Computed values

| Compound | Case | Method | Remark | pre-modification mean Bader charge of surface C that becomes bonded to 1 added H [e] | Mean net atomic charge (Bader) after modification, surface C with 1 added H neighbors [e] | Initial mean bond distance to back-bonded Si neighbors, intact bonds, for surface C that takes up 1 added H [Å] | Mean d(C–Si) of intact back bonds, post-modification, surface C with 1 added H [Å] |
|---|---|---|---|---|---|---|---|
| 4H-SiC(11-20) + 11.2 HF/nm² (adsorbed on the bare surface) | 1.07 nm² surface cell | r2SCAN+rVV10 | a rebuilt layer, which a real surface needn't reach | -2.79 | -2.24 | 1.818 | 1.860 |